tetragonal Na₂GaAlS₄ in I4̄2m
functional: the study of doping limits (r2SCAN, against HSE06's band edges)
E_CBM − E_pin for n-type doping: 2.02 eV

triclinic Ca₁₀V₆O₂₅ in P1
functional: the study of doping limits (r2SCAN, against HSE06's band edges)
E_CBM − E_pin for n-type doping: 1.00 eV

orthorhombic Rb₄TiSiAs₄ in I222
functional: the study of doping limits (r2SCAN+rVV10, against HSE06's band edges)
E_CBM − E_pin for n-type doping: -0.31 eV

triclinic InGa₂S₄ in P1
functional: the study of doping limits (r2SCAN+rVV10, against HSE06's band edges)
E_CBM − E_pin for n-type doping: 1.05 eV